Computed values

orthorhombic potassium tetrahydridozincate (Pnma) | r²SCAN | net spin moment: 0.00 μ_B/atom
Ti2NbBi (P42/mmc) | r²SCAN | ρ: 8.74 g/cm^3 | E_coh per atom: 4.63 eV per atom | N(E_F): 0.75 per eV per atom